Simulation summary

At the r2SCAN meta-GGA level, ferric iodide [P63/mcm] shows an average DOS within approximately ±0.2 eV of the Fermi level of 0.565 states/eV per atom, a spin polarisation of the electronic states near the Fermi level of 23.81 % and a maximum local spin moment of 3.569 μB.

At the DFT (PBEsol) level, TiTaGe2 [Pmm2] shows an average DOS within approximately ±0.2 eV of the Fermi level of 0.448 states/eV per atom and a mean Fermi velocity ⟨vF⟩ of 5.714 10⁵ m/s.